According to LAK on r²SCAN geometries, a Zn atom (bonded to 3 O; 3.21 Å from the defect) at an O vacancy holding one H (charge +1; as H on metal; the missing O was bonded to 1 In and 2 Ga; nearest metals In at 2.0 Å, Ga at 2.7 Å, Ga at 2.9 Å, Zn at 3.2 Å and Zn at 3.3 Å) in low-density amorphous InGaZnO₄ (4.75 g/cm³) (remark: such values missed their lab check; a learned potential made the glass; includes a lasting rearrangement of the glass) has a quadrupole coupling C_Q of ⁶⁷Zn of 44.3 MHz.